Simulation summary

| Compound | Space group | Case | Theory | Remark | Result | lab value |
|---|---|---|---|---|---|---|
| amorphous In-Ga-Zn oxide (In:Ga:Zn = 2:2:1) | - | O atom (bonded to 1 In, 1 Ga and 1 Zn; 3.74 Å from the defect) at interstitial H (charge -1; as a hydroxyl; nearest metals In at 2.6 Å, In at 2.6 Å, In at 2.8 Å, Zn at 3.1 Å and In at 3.2 Å) | HSE06 on r2SCAN geometries | such values missed their lab check; a learned potential made the glass; metals trap two of the electrons, and in HSE06 such forms are almost never as stable as charge +1; includes a lasting rearrangement of the glass | ¹⁷O C_Q 5.44 MHz | - |
| Mo | Im-3m | Li substituting for Mo at the unstable stacking fault for 1/2[1-11] slip on (110) | r2SCAN | - | Bader charge of Li at the site nearest the fault plane 0.82 e; dNN(Li), site closest to fault plane 2.695 Å; net atomic charge of Li from Bader analysis, far from the fault 0.83 e; distance between Li and its closest neighboring atom, far from the fault 2.747 Å; relaxation volume far from the fault -2.8 Å³ | - |
| wurtzite-structure ZnO | - | (0001) layer biaxially strained by -2% | r2SCAN | the same calculation in r2SCAN+rVV10 missed its lab check | εxx^∞ (x ⊥ c) 4.31; ε∞,∥ 4.49 | - |
| Y-doped monoclinic Hf₀.₅Zr₀.₅O₂ (P21/c) with 6.25% of cation sites doped, charge-compensating O vacancies on 1.56% of O sites and uncompensated O vacancies on a further 3.12% | - | zero external stress, random alloy modelled by one Hf₁₅Zr₁₅Y₂O₆₁ SQS | LDA | not checked against measurements; an electronic state is unsure | smallest of the three pseudocubic lattice parameters 5.093 Å; intermediate pseudocubic lattice constant 5.166 Å; longest pseudocubic lattice parameter 5.238 Å | - |
| RuSi | Pm-3m | randomly distributed substitutional Ru on Si sites, defect-to-lattice-site ratio 2.8:100, corresponding to 6% of the silicon positions | PBEsol | - | typical nearest-neighbor distance d(Si–Si) 2.89 Å; typical separation of Si from its nearest Ru neighbour 2.48 Å; typical nearest-neighbor distance d(Ru–Ru) 2.87 Å | - |
| gas-phase reaction Ru(C2H5)Cp(CO) + B(OH)(OSiH3)2 → RuH(OB(OSiH3)2)(C2H5)Cp(CO) | - | second reactant: a molecular model of boron's hydroxyl; surface modeled: silica | ωB97X-D3(BJ) | a species has a lower, rearranged form | H–O distance in the product (broken bond) 3.27 Å; MBO(H···O) for the cleaved bond in the product 0.00; r_Ru–H (new bond, product geometry) 1.56 Å; Mayer bond order of the new Ru-H bond in the product 0.75; r_Ru–O (new bond, product geometry) 2.05 Å; Mayer bond order of the new Ru-O bond in the product 0.50 | - |
| a-In–Ga–Zn–O with cation ratio In:Ga:Zn = 2:1:3 | - | Zn atom (neighbours O at 1.92, 2.01 and 2.13 Å; H at 1.59 Å; nearest metal Zn at 2.86 Å; 1.59 Å from the defect) at interstitial H (charge -1; as H on metal; nearest metals Zn at 1.6 Å, Zn at 1.7 Å, In at 2.9 Å, In at 3.1 Å and Zn at 3.3 Å) | HSE06 on r2SCAN geometries | such values missed their lab check; a learned potential made the glass; usually not the lowest form at this charge | ⁶⁷Zn NMR quadrupolar coupling parameter C_Q 26.2 MHz; ηQ 0.80 | - |
| Al/Rh-terminated RhAl(110) with one Al atom 4.3 Å below the surface replaced by Cu | - | - | r2SCAN+rVV10 on rescaled rev-vdW-DF2 geometries | the same calculation in rev-vdW-DF2 missed its lab check on pure metals | E_f(Cu_Al) with respect to solid Cu and Al 1.96 eV | - |
| restructured amorphous InGaZnO₄ bearing OH groups, of which 6.9 per nm² have been replaced with fluorine | - | removal of one surface atom as GaF3(g), 1.16 nm² surface cell | RPBE//r2SCAN+rVV10 | not checked against measurements; an upper bound; one patch of a glass that a learned potential made | E_rem, lowest value among the sites found, any ligands sourced from the surface 4.35 eV | - |
| bare rutile SnO2(110) | - | ordered monolayer of the thiol C12H26S (R-SH → RS* + H*, R = dodecyl, H* on a surface anion), grafting density 2.33 molecules/nm², 1 per simulation cell | rev-vdW-DF2 | sensitive to the slab's thickness | number of gauche defects in the tails 0 per cell; mean number of adsorbate–substrate bonds 1 per molecule; distance from the adsorbed molecule's S to the surface Sn it is bonded to 2.51 Å | - |
| the fcc Ir(111) / about 5 Å of melt-quenched TaN / fcc Ir(111) junction | - | mean of 3 small samples, listed from the bottom up, close-packed rows parallel, the two leads twinned | r2SCAN + Landauer transport | this method missed its lab check on sharp joins of pure metals; a learned potential made the glass | areal resistance 4.58 fΩ m² | - |
| 2×1-reconstructed silicon (001) surface passivated with chlorine | - | reaction AsH3(g) + Cl* → AsH2* + HCl(g) (exchange with a surface group; the two bonds swap partners) at a surface Si atom, 2.36 nm² supercell | r2SCAN+rVV10 | not checked against measurements; includes a rearrangement after desorption | maximum rise in energy from any state to a later one on the full reaction and desorption profile 1.15 eV | - |
| monoclinic (P21/c) Hf0.5Zr0.5O2 with Lu on 12.5% of the cation sites and Nb on 12.5% of the cation sites | - | stress-free, one quasi-random Hf12Zr12Lu4Nb4O64 cell | r2SCAN+rVV10 | - | mean qB(Lu) 2.21 e; mean qB(Hf) 2.72 e; mean qB(Zr) 2.68 e; mean qB(Nb) 2.88 e; mean qB(O) -1.33 e | - |
| CuCl(110) | - | ligand transfer Cl* + H(Me2amd) → Me2amd* + HCl (Me2amd = N,N'-dimethylacetamidinate), which hands Me2amd to a top Cu atom (originally bonded to 3 Cl), 1.60 nm² cell | r2SCAN+rVV10 | this method missed its lab check on barriers; a higher saddle may lie on the way; the product has a lower form; the whole slab distorted, so it may not be the real surface | effective activation energy Ea,eff (largest uphill climb from any state to a later one, desorption included) 1.78 eV | - |
| Rh(cod) adsorbed on Rh(111) | - | cod: 1,5-cyclooctadiene | rev-vdW-DF2 | - | shortest bond between an Rh atom of the adsorbate and an Rh atom of the surface 2.56 Å; maximum Rh-C bond length within the adsorbate 2.18 Å; longest carbon-carbon bond length in the adsorbate 1.54 Å | - |
| monoclinic (P21/c) ZrO2 with Gd on 6.25% of the cation sites, Si on 3.12% of the cation sites and compensating vacancies on 1.56% of the O sites | - | stress-free, one quasi-random Zr29Gd2SiO63 cell | r2SCAN+rVV10 | - | mean BEC of Gd 3.98 e; mean BEC of Zr 5.26 e; mean BEC of Si 3.99 e; mean BEC of O -2.61 e | - |
| a-In–Ga–Zn–O with cation ratio In:Ga:Zn = 1:2:1 | - | O atom (neighbours Zn at 1.90 Å (which has 5 O), Zn at 1.96 Å (4 O), In at 2.11 Å (6 O), In at 2.33 Å (5 O); 2.55 Å from the defect) at an O vacancy holding two H (charge 0; as two H on metals; the missing O was bonded to 1 In, 2 Ga and 1 Zn; nearest metals Zn at 1.9 Å, Ga at 2.0 Å, In at 2.2 Å, Ga at 3.0 Å and Ga at 3.2 Å) | r2SCAN ΔSCF | not checked against measurements; a learned potential made the glass; includes a lasting rearrangement of the glass | O 1s XPS binding energy shift vs. the mean over O atoms in the defect-free film -0.78 eV | - |
| surface-hydroxylated bixbyite In₂O₃(111) (3.4 × 10¹⁴ bridging OH/cm²) after HF uptake of 0.6 × 10¹⁴ cm⁻² | - | removal of one surface atom as H2O(g), 1.78 nm² surface cell | r2SCAN+rVV10 | not checked against measurements; an upper bound | E_rem, lowest value among the sites found, any ligands sourced from the surface 1.54 eV | - |
| free-standing (011) slab of polar orthorhombic (Pca21) HfO₂ with 8 cation layers | - | polar c axis, 3 O adsorbed as peroxide per 37 Å² cell on each surface | one-shot HSE06 on r2SCAN+rVV10 orbitals and geometries | not checked against measurements; the k-mesh can miss a band edge | EA (bulk band edge, positive polar face) 2.33 eV; electron affinity of the P− face measured from the bulk EC 3.57 eV | - |
| reaction SiH4* → SiH3* + H* on Ni-terminated δ-Ni2Si(100) (axes b < a < c) precovered with 1.9 (EtCp) per nm² | - | surface cell area 1.57 nm² | optB88-vdW//rev-vdW-DF2 | the same calculation in rev-vdW-DF2 missed its lab check on clean surfaces' barriers; it may split as it lands; the top lies below the separated reactants or products | activation energy from the adsorbed reactant 0.05 eV | - |
| Br in place of one Co atom 3.8 Å below the Si-terminated CoSi2(111) surface | - | - | RPBE on rescaled rev-vdW-DF2 geometries | the same calculation in rev-vdW-DF2 missed its lab check on pure metals; the thin clean slab is slightly more stable with its upper planes slid | formation energy of substitutional Br on the Co site, with μ_Br from gas-phase HBr − ½ H₂ and μ_Co from ferromagnetic bulk Co 4.41 eV | - |
| gaseous TaCl5(AsH3)⁻ | - | doublet, anion of: (arsine)pentachlorotantalum | ωB97X-D3(BJ) | - | max. bond angle Cl-Ta-Cl 175 deg | - |
| gas-phase dissociative electron attachment e⁻ + GaMe2(OCH2CF3) → GaMe(OCH2CF3)⁻ + CH3 | - | - | ωB97M-V//ωB97X-D3(BJ) | not checked against measurements | thermochemical threshold at 0 K 1.37 eV | - |
| Al | Fm-3m | (132) face, vicinal to (111), no surface reconstruction | r2SCAN+rVV10 on rescaled PBEsol geometries | not checked against measurements | surface energy 1.3 J/m² | Al (Fm-3m): mean surface energy 1.08 J/m² (polycrystal) |